Computed values

* bare m-HfO$_2$($\bar{1}$11) surface, ordered monolayer of the carboxylic acid C7H6O2 (R-COOH → RCOO* + H*, R = phenyl, H* on a surface anion), 4.58 molecules per nm², 2 per cell: rev-vdW-DF2 average number of bonds anchoring the adsorbate to the surface 1.5 per molecule, average O–Hf bond length (molecule–surface) 2.19 Å
* GeSi$_3$ (space group P$\bar{4}$m2), Te$_{Ge}$, an ordered alloy: HSE06 (remark: a less sure level; may be too deep; this method missed its lab check) ε(+1/+2) − E$_v$ 0.56 eV, E$_c$ − ε(+1/+2) 0.36 eV
* atomic O adsorbed on bare θ-TaN(0001), ending in Ta, coverage 1.12 per nm²: rev-vdW-DF2 (remark: the same calculation in r2SCAN+rVV10 missed its lab check; the surface is metastable, as it has a lower form) adsorption energy, defined as E(adsorbate/surface) − E(surface) − E(free adsorbate) -8.63 eV, adsorption energy E$_{ads}$, with ½ E(O$_2$) as the adsorbate reference -5.55 eV
* Ti(cyclo[CCHCHCHCH])(CH3)2Cp adsorbed on Si-terminated TiSi(210) (axes b < c < a): r2SCAN+rVV10//rev-vdW-DF2 (remark: the same calculation in rev-vdW-DF2 missed its lab check) E$_f$ [reference phases: Ti(s), CH$_4$(g), H$_2$(g)] 11.40 eV
* an O vacancy near the interface of amorphous ZrO2 on amorphous SiO2, 0.8 Å into the amorphous SiO2 from interface 1, total charge +1, reaction: H in the O vacancy → the vacancy + H on a nearby anion: HSE06 (remark: one path at one site in one model; not checked against measurements) ΔE‡ (forward) 1.08 eV, reverse energy barrier 1.71 eV, reaction energy, ΔE -0.63 eV
* amorphous Al$_2$O$_3$ surface bearing 7.2 OH groups per nm², bis(cyclopentadienyl)dihydridomolybdenum adsorbed, 1.11 nm² cell: r2SCAN+rVV10 (remark: one patch of a glass that a learned potential made; the slab has a lower form) shortest H–Al distance between the molecule and the surface (H in the molecule, Al in the surface) 1.94 Å, maximum adsorption-induced Mo–C bond stretching in the molecule 5 %, Q$_{Bader}$(adsorbate) 0.03 e
* clean (0001) surface of ruthenium, inhibitor layer of 1-hexyne (bound by BuCCH → C6H9* + ½ H2), 1.57 nm² cell, 0.6 molecules per nm²: r2SCAN+rVV10 mean d(C-Ru) of the bonds to the surface 2.14 Å, mean q$_B$ of the largest adsorbed fragment of each molecule -0.77 e, shift in the slab cell's dipole moment on inhibitor coverage, relative to the uninhibited surface (positive end towards vacuum counted as positive) 0.45 e Å
* amorphous Si$_3$N$_4$ film surface with NH$_2$ and NH site densities of 4.3 and 4.3 nm⁻², respectively, reaction N-H* + AlH3(NMe3) → N-AlH2(NMe3)* + H2 (AlH3(NMe3) = trihydrido(trimethylamine)aluminium), 1.16 nm² cell: ωB97M-V//r2SCAN+rVV10 (remark: r2SCAN+rVV10 missed its lab check on barriers; its edge-sharing tetrahedra may be unusually reactive; one patch of a glass that a learned potential made; the slab has a lower form) transition-state energy relative to the adsorbed state 1.47 eV, ΔE$_{TS}$ (vs. separated reactants) 0.32 eV